DFT results

Crystal  System  Method  Remark  Stable charge across the gap of monolayer WSe2 [e]
O vacancy near the interface of a-HfO2 on ML WSe2  at a depth of 3.5 Å in amorphous HfO2 from interface 2, 4-fold coordinated by Hf  TASK  one site in one model; shallow levels aren't counted; a lower structure may be missing  2
O dangling bond (backed by two Al) near the interface of amorphous Al2O3 on monolayer WSe2  d_int = 1.5 Å (in a-Al2O3, from interface #1)  TASK  one site in one model; shallow levels aren't counted; a metastable neutral radical may be missing  -1